{"formula": "I-42d MgGeP2(110) on Pnma Ca2Sn(001)", "xc": "r2SCAN+rVV10 with HSE06 band edges", "valence offset (film less substrate) [eV]": -1.31, "conduction offset (film less substrate) [eV]": 0.393}
{"formula": "film of Pnma MoO3 (100) on Pnma La2TiO5 (001)", "xc": "r2SCAN+rVV10 with HSE06 band edges", "valence offset (film less substrate) [eV]": -2.07, "conduction offset (film less substrate) [eV]": -3.96}
{"formula": "Fm-3m MgS(100) on Fm-3m BaO(100)", "xc": "r2SCAN+rVV10 with HSE06 band edges", "valence offset (film less substrate) [eV]": -0.954, "conduction offset (film less substrate) [eV]": -0.346}
{"formula": "film of Fm-3m SnTe (110) on Fd-3m Ge (110), lattice match 2", "xc": "r2SCAN+rVV10 with HSE06 band edges", "valence offset (film less substrate) [eV]": -0.0974, "conduction offset (film less substrate) [eV]": -0.514}
{"formula": "Pnma CaSnO3(010) on Pm-3m SrTiO3(100)", "xc": "r2SCAN+rVV10 with HSE06 band edges", "valence offset (film less substrate) [eV]": -0.656, "conduction offset (film less substrate) [eV]": 0.216}
{"formula": "P63mc CdS(11-20) on P21/c HfO2(111), fit 2", "xc": "r2SCAN+rVV10 with HSE06 band edges", "valence offset (film less substrate) [eV]": 1.41, "conduction offset (film less substrate) [eV]": -2.06}
{"formula": "Fm-3m KF(100) on Pca21 HfO2(100)", "xc": "r2SCAN+rVV10 with HSE06 band edges", "valence offset (film less substrate) [eV]": -1.63, "conduction offset (film less substrate) [eV]": 0.725}
{"formula": "film of F-43m GaAs (110) on P-3m1 SrMg2As2 (0001)", "xc": "r2SCAN+rVV10 with HSE06 band edges", "valence offset (film less substrate) [eV]": 0.172, "conduction offset (film less substrate) [eV]": -0.380}
{"formula": "film of I4/mcm KInTe2 (100) on F-43m InP (111)B", "xc": "r2SCAN+rVV10 with HSE06 band edges", "valence offset (film less substrate) [eV]": 0.213, "conduction offset (film less substrate) [eV]": 0.441}
{"formula": "film of Pnma P2O5 (100) on Fm-3m HfO2 (110)", "xc": "r2SCAN+rVV10 with HSE06 band edges", "valence offset (film less substrate) [eV]": -5.22, "conduction offset (film less substrate) [eV]": -3.04}
{"formula": "film of 6H SiC (0001)B on Pnma BaI2 (001)", "xc": "r2SCAN+rVV10 with HSE06 band edges", "valence offset (film less substrate) [eV]": 0.559, "conduction offset (film less substrate) [eV]": -0.424}
{"formula": "P-3m1 MgO2H2(0001) on R-3m NaScO2(0001)", "xc": "r2SCAN+rVV10 with HSE06 band edges", "valence offset (film less substrate) [eV]": -2.31, "conduction offset (film less substrate) [eV]": -1.55}
{"formula": "film of P4/nmm LaOCl (001) on Fd-3m ZnAl2O4 (100)", "xc": "r2SCAN+rVV10 with HSE06 band edges", "valence offset (film less substrate) [eV]": 0.637, "conduction offset (film less substrate) [eV]": 0.200}
{"formula": "film of Fm-3m BaF2 (110) on R3c BiAlO3 (11-20)", "xc": "r2SCAN+rVV10 with HSE06 band edges", "valence offset (film less substrate) [eV]": -2.38, "conduction offset (film less substrate) [eV]": 2.78}
{"formula": "film of Pm-3m KMgF3 (110) on Pnma SrSnO3 (001), lattice match 3", "xc": "r2SCAN+rVV10 with HSE06 band edges", "valence offset (film less substrate) [eV]": -2.96, "conduction offset (film less substrate) [eV]": 3.27}
{"formula": "film of F-43m CdSe (100) on Pnnm OsP2 (101)", "xc": "r2SCAN+rVV10 with HSE06 band edges", "valence offset (film less substrate) [eV]": -0.520, "conduction offset (film less substrate) [eV]": -0.506}
{"formula": "film of Fm-3m KCl (100) on F-43m ZrCoBi (100)", "xc": "r2SCAN+rVV10 with HSE06 band edges", "valence offset (film less substrate) [eV]": -5.15, "conduction offset (film less substrate) [eV]": 0.149}
{"formula": "P21 HfZrO4(102) [ferroelectric hafnia (210)] on R-3m RbHoSe2(10-14)", "xc": "r2SCAN+rVV10 with HSE06 band edges", "remark": "4f levels left out", "valence offset (film less substrate) [eV]": -2.61, "conduction offset (film less substrate) [eV]": 0.542}
{"formula": "Fm-3m SrF2(110) on Fm-3m Mg2Sn(110), fit 2", "xc": "r2SCAN+rVV10 with HSE06 band edges", "valence offset (film less substrate) [eV]": -7.10, "conduction offset (film less substrate) [eV]": 1.93}
{"formula": "film of Fm-3m KF (100) on Pa-3 FeS2 (100)", "xc": "r2SCAN+rVV10 with HSE06 band edges", "valence offset (film less substrate) [eV]": -1.65, "conduction offset (film less substrate) [eV]": 4.51}
{"formula": "film of Ia-3 Dy2O3 (110) on P4_2/nmc HfO2 (100)", "xc": "r2SCAN+rVV10 with HSE06 band edges", "remark": "4f levels left out", "valence offset (film less substrate) [eV]": -0.101, "conduction offset (film less substrate) [eV]": -0.914}
{"formula": "film of P6_3/mmc BN (0001) on C2/m SrBi2O4 (100)", "xc": "r2SCAN+rVV10 with HSE06 band edges", "valence offset (film less substrate) [eV]": -1.10, "conduction offset (film less substrate) [eV]": 0.886}
{"formula": "film of F-43m LiZnN (110) on Ia-3 In2O3 (110)", "xc": "r2SCAN+rVV10 with HSE06 band edges", "valence offset (film less substrate) [eV]": 1.86, "conduction offset (film less substrate) [eV]": 1.15}
{"formula": "Pnma SrCO3(100) on Pnma NdBO3(100), fit 2", "xc": "r2SCAN+rVV10 with HSE06 band edges", "remark": "4f levels left out", "valence offset (film less substrate) [eV]": -0.244, "conduction offset (film less substrate) [eV]": -0.264}